Simulation summary

1. free-standing wz-AlN(10-10) (bulk space group P6_3mc, thickness of 6 cation layers), 2×1 supercell, 2 H2O adsorbed on each surface per 31 Å² cell: r2SCAN+rVV10 (remark: not checked against measurements) surface stress along the cell's 6.20 Å edge (positive if tensile) 1.14 N/m, surface stress perpendicular to the cell's 6.20 Å edge (positive if tensile) 0.40 N/m, magnitude of the shear surface stress along the cell's 6.20 Å edge 0.00 N/m